First-principles data

Calculations on butyl(dimethylamino)dimethylsilane adsorbed on OH-terminated amorphous SiO2 (4.1 OH nm⁻²) (1.45 nm² periodic slab model) with transition-state theory on optB88-vdW//r2SCAN+rVV10 (remark: not checked against measurements; one patch of a glass that a learned potential made; the slab has a lower form) yield a Arrhenius activation energy of molecular desorption (250 °C) of 1.41 eV, a log10 of the rate constant of molecular desorption in s⁻¹ (150 °C) of 2.8, a log10 of the rate constant of molecular desorption in s⁻¹ (250 °C) of 6.1, a log10 of the rate constant of molecular desorption in s⁻¹ (350 °C) of 8.2 and a log10 of the rate constant of molecular desorption in s⁻¹ (450 °C) of 9.8.